DFT results

crystal, space group, case, method, remark, result
L10-ordered MnGa, -, [110] axis strained uniaxially by +3%, GGA-PBEsol, not the ground state, "density of states within about 0.4 eV of the Fermi level 1.274 states/eV per atom; largest spin moment on one atom 2.252 μB; energy relative to the unstrained cell -5.909 meV/atom; uniaxial stress, positive in tension 0.150 GPa"
Mn₄Co₃Ni, No. 38, -, HSE06 hybrid DFT, "doubtful: a missing or small moment may come from starting with too little spin, or none", volume 10 Å³/atom
W₂O₅, No. 15, -3% (001) biaxial strain, GGA-PBEsol, -, "density of states within about 0.4 eV of the Fermi level 0.289 states/eV per atom; energy relative to the unstrained cell 22.22 meV/atom; mean in-plane stress, positive in tension -9.421 GPa"
Pt2GaSn, Fdd2, -, GGA-PBEsol, -, volume 18 Å³/atom